* HfO₂(001) (monoclinic, hydroxylated, bridging OH at 7.6 nm⁻²), surface Hf atom (bonded to 6 O, and to N of the adsorbate; 0.9 Å below the adsorbate-free surface's top heavy atom) beside the adsorbed product of the step O-H* + O-Hf(NEtMe)3* → (O)2Hf(NEtMe)2* + HNEtMe (earlier: Hf(NEtMe)4 binds at O-H and loses NEtMe as HNEtMe), at a coverage of 0.95/nm²: HSE06 ΔSCF on r2SCAN+rVV10 geometries (remark: its lab check passed, but had no case like this; its calibration, in a metal, may not carry over; the product may have lower forms; less sure for a transition metal in a compound) binding energy E_b of the hafnium 4f7/2 level with respect to the vacuum level of the surface without adsorbates (calibrated to one measured line) 21.34 eV
* α-cristobalite SiO2(101) with 4.9 single silanols per nm², Hf atom (bonded to 4 Br, and to 2 O of the surface) of intact adsorbed HfBr4, coverage 0.61 per nm²: PBEsol ΔSCF on r2SCAN+rVV10 geometries (remark: its lab check passed, but had no case like this; its calibration, in a metal, may not carry over; less sure for a transition metal in a compound) binding energy E_b of the hafnium 4f7/2 level with respect to the vacuum level of the surface without adsorbates (calibrated to one measured line) 22.68 eV